Calculated properties

HSE gives monoclinic Ag2 Ge1 Mn2 S6 (C2/m) an electronic contribution to the dielectric constant of 10.4, a real part of the refractive index of 3.23, a birefringence δ of 0.796, a sub-bandgap reflectance of 0.277 and a clamped-ion polarisability of 38.9 Å³ per formula unit.
r2SCAN+U predicts that rhombohedral Fe4 Ni1 O8 Zn1 (R3m) has a lattice vibrational free energy at 50 K of 66 meV per atom, a lattice vibrational free energy at 100 K of 65 meV per atom, a lattice vibrational free energy at 200 K of 58 meV per atom, a lattice vibrational free energy at 298 K of 43 meV per atom, a lattice vibrational free energy at 600 K of -37 meV per atom and a lattice vibrational free energy at 1000 K of -201 meV per atom.
r2SCAN+SOC predicts that triclinic P10 Si7 Sr1 (P1) (remark: The undoped crystal's own electrons and holes change the coefficient by 10 μV/K or more up to 10¹⁹ per cm³ at 900 K, and the second set's often at heavier doping and lower temperature too. Those values hang on the gap, and on giving electrons and holes the same relaxation time. r2SCAN usually makes a gap too narrow. HSE06 gives these bands a gap of 1.36 eV) has an intrinsic Seebeck coefficient along the direction of highest electrical conductivity at 600 K of -553 uV/K, an intrinsic Seebeck coefficient along the direction of highest electrical conductivity at 900 K of -441 uV/K, an undoped Seebeck coefficient along the second-best conducting direction at 600 K of -743 uV/K, an undoped Seebeck coefficient along the second-best conducting direction at 900 K of -552 uV/K, an intrinsic S at T = 600 K along the principal axis with the smallest σ of -387 uV/K and an intrinsic S at T = 900 K along the principal axis with the smallest σ of -391 uV/K.
r2SCAN+SOC predicts that orthorhombic Ba2 Bi2 Zn1 (Ibam) (remark: The undoped crystal's own electrons and holes change the coefficient by 10 μV/K or more up to 10²⁰ per cm³ at 300 K, up to 10²⁰ at 600 K and up to 10²⁰ at 900 K, and the second set's often at heavier doping and lower temperature too. Those values hang on the overlap, and on giving electrons and holes the same relaxation time. r2SCAN can close a real gap. HSE06 gives these bands no gap) has an intrinsic electrical conductivity divided by the relaxation time at room temperature of 6.6 ×10¹⁸ per Ω m s, an intrinsic electrical conductivity divided by the relaxation time at 600 K of 9.3 ×10¹⁸ per Ω m s and an intrinsic electrical conductivity divided by the relaxation time at 900 K of 13 ×10¹⁸ per Ω m s.
r²SCAN gives orthorhombic Bi1 Cl2 K1 O4 S1 (P2₁2₁2₁) a maximum longitudinal piezoelectric coefficient e33* of 0.10 C/m², a piezoelectric coefficient d33 maximized over crystal orientation of 4.5 pC/N, a largest shear piezoelectric modulus d of 16.0 pC/N, a magnitude of the piezoelectric charge constant under hydrostatic pressure of 0.0 pC/N, a maximum longitudinal piezoelectric voltage coefficient of 43.9 mV m/N and a largest squared thickness coupling factor of 0.3 %.
r²SCAN predicts that tetragonal Li1 Rb1 S1 (P4/nmm) has an effective LO phonon energy ħω_LO of 34 meV.
HSE06+SOC predicts that holes in monoclinic Ga₂S₃ (Cc) has a S (600 K, doping 1e+18 cm⁻³) of 699 uV/K, a S (600 K, doping 1e+19 cm⁻³) of 501 uV/K, a S (600 K, doping 1e+20 cm⁻³) of 306 uV/K and a S (600 K, doping 1e+21 cm⁻³) of 124 uV/K.
r²SCAN predicts that orthorhombic B6 C1 Li1 (Amm2) has an εs of 8.4.